DFT results

| compound | system | theory | remark | strain energy relative to the stress-free cell [meV per formula unit] | mean in-plane stress (positive if tensile) [GPa] |
|---|---|---|---|---|---|
| anatase-type TiO2 | (001) film at -3% biaxial strain, space group I41/amd | LDA | not checked against measurements; its symmetry isn't settled | 53.8 | -8.4 |